## single gas-phase pair of neutral Sr and In atoms, lowest state found, referenced to the free atoms
scalar-relativistic r2SCAN results
remark: not checked against measurements
E_int at R = 2.2 Å: 2.680 eV
E_int at R = 2.4 Å: 0.932 eV
E_int at R = 2.6 Å: 0.024 eV
E_int at R = 2.8 Å: -0.384 eV

## clean tungsten (110) surface, WCl5 adsorbed on a full inhibitor layer of bis(dimethylamino)dimethylsilane (bound by SiMe2(NMe2)2 → SiC4H12N* + C2H6N*; 1.3 per nm²), less one molecule per cell,, A = 1.48 nm² per cell
r2SCAN+rVV10 results
shortest chlorine–tungsten distance, from the molecule to the surface: 2.45 Å
minimum adsorbate–surface W–W distance: 2.65 Å
precursor W height relative to the top of the undisturbed layer (highest heavy atom): -1.5 Å
q_Bader of the adsorbed molecule: -1.90 e

## gas-phase reaction Si(CH3)3(NHSi(CH3)3) + Si(O)(OSiH3)3 → Si(CH2)(CH3)2(NHSi(CH3)3) + Si(OH)(OSiH3)3, second reactant: a molecular model of a non-bridging oxygen, which is an Si-O radical; surface modeled: silica
ωB97X-D3(BJ) results
S(TS) − S(separated reactants) at 298 K and 1 bar on the doublet spin surface: -227.5 J/(mol K)
zero-point vibrational energy contribution to the enthalpy of activation from separated reactants along the doublet path: -1.3 kJ mol⁻¹

## chromium-doped AlN, rocksalt phase, doping level 8.33% of cation sites, 0 GPa, Al₄₄Cr₄N₄₈ quasirandom supercell, single configuration
LDA results
remark: the same calculation in r2SCAN+rVV10 missed its lab check; an electronic state is unsure
energy difference from the wurtzite phase, E − E_wurtzite: 54.8 meV per formula unit

## AlN(10-10) with every surface Al capped by one NH₂ and every surface N by one H, reaction N-AlMeCl* + H → N-AlCl(CH2)* + H2 (hydrogen abstraction by a radical; following N-H* + AlMe2Cl → N-AlMeCl* + CH4; the grafted Al is bonded to one N and one NH2 of the surface), in-plane supercell area of 0.93 nm²
transition-state theory on r2SCAN+rVV10 results
remark: not checked against measurements
lg(r/s⁻¹) per vacant site for reaction from the gas phase at 100 °C and 1 Torr: 5.2
lg(r/s⁻¹) per vacant site for reaction from the gas phase at 200 °C and 1 Torr: 5.2
lg(r/s⁻¹) per vacant site for reaction from the gas phase at 300 °C and 1 Torr: 5.2
lg(r/s⁻¹) per vacant site for reaction from the gas phase at 400 °C and 1 Torr: 5.2
log10 surface reaction rate constant (s⁻¹, from the adsorbed state, 100 °C): 11.0

## amorphous SiO₂ surface with 4.1 OH groups per nm², band of the O-H stretch of hydrogen-bonded OH bonded to Si (the higher in wavenumber of 2 such; 2 modes per cell) at the reacting site after the step O-H* + SiMe3Cl → O-SiMe3* + HCl, in-plane cell area of 1.5 nm²
r2SCAN+rVV10 results
remark: not checked against measurements; one small patch, and a learned potential made the glass; the product may have lower forms
infrared band strength per cell for out-of-plane polarisation: 25 km/mol

## dinickel silicide (Ni₂Si) (space group Pnma, No. 62), Ni excess of 0.2 at.%
PBEsol + dilute-defect thermodynamics results
remark: the same calculation in r2SCAN missed its lab check on diffusion in compounds
apparent activation energy of b-axis diffusion at 300 °C, Ni vacancy mechanism, formation plus migration: 2.24 eV
apparent activation energy of b-axis diffusion at 300 °C, Si vacancy mechanism, formation plus migration: 2.51 eV
total effective activation energy Qb for diffusion parallel to the b axis by the Ni antisite/vacancy defect pair at 300 °C, sum of formation and migration terms: 1.64 eV
total effective activation energy Qb for diffusion parallel to the b axis by the Si antisite/vacancy defect pair at 300 °C, sum of formation and migration terms: 5.57 eV
sum of effective formation and migration energies for Ni interstitial diffusion along b at 300 °C: 3.35 eV
sum of effective formation and migration energies for Si interstitial diffusion along b at 300 °C: 5.69 eV

## amorphous InGaZnO₄, Ga atom (neighbours O at 1.78, 1.81 and 1.90 Å; nearest metal Zn at 2.77 Å; 1.73 Å from the defect) with the most spin in its sphere at an O vacancy (charge +1; the missing O was bonded to 2 Ga and 1 Zn; nearest metals Ga at 1.7 Å, Ga at 1.8 Å, Zn at 2.0 Å, In at 3.7 Å and Zn at 3.8 Å)
r2SCAN results
remark: a learned potential made the glass; this form is never the stable one in HSE06
l = 0 component of the spin population in the atom's PAW augmentation sphere: 0.057 electrons
p-electron spin moment of the atom within its PAW sphere: 0.078 electrons
d-projected spin population within the atomic PAW sphere: 0.009 electrons

## PrAlO₃ crystallized in a perovskite lattice, space group R-3c, zero stress, pseudocubic axes with a ≤ b ≤ c
PBEsol on r2SCAN+rVV10 geometries results
remark: not checked against measurements
mean Born effective charge Z*aa of O: -2.41 e
mean Born charge of oxygen in the b direction: -2.41 e
⟨Z*cc⟩ of O: -2.41 e

## rhodium aluminide (RhAl) (space group Pm-3m, No. 221), H hopping between interstitial positions, rate-limiting transition state for 3D diffusion, H with 3 Rh and 2 Al neighbors
r2SCAN results
lower H vibrational frequency ħω normal to the jump path in a rigid host lattice: 181 meV
energy ħω of the higher of the two H modes transverse to the diffusion path (frozen lattice): 200 meV

## bare Cu(111), ordered monolayer of the thiol C4H10S (R-SH → RS* + ½ H2, R = butyl), 4.55 molecules per nm², 1 per cell
r2SCAN+rVV10 on rev-vdW-DF2 geometries results
remark: this kind of calculation missed its lab check; without the metal adatoms that real thiolates bind; such changes were mostly too negative
work function shift relative to the uncoated surface: -1.22 eV

## amorphous GaZnO_x (Ga/Zn = 1/1), Zn atom (neighbours O at 1.96, 2.00, 2.01 and 2.01 Å; nearest metal Ga at 2.69 Å; 2.57 Å from the defect) at an O vacancy (charge +1; the missing O was bonded to 2 Ga and 1 Zn; nearest metals Ga at 1.7 Å, Ga at 1.9 Å, Zn at 2.6 Å, Zn at 2.8 Å and Ga at 3.3 Å)
r2SCAN results
remark: a learned potential made the glass; it may ionize in a larger cell; this form is never the stable one in HSE06
l = 0 component of the spin population in the atom's PAW augmentation sphere: 0.008 electrons
p-electron spin moment of the atom within its PAW sphere: 0.005 electrons
d-projected spin population within the atomic PAW sphere: 0.011 electrons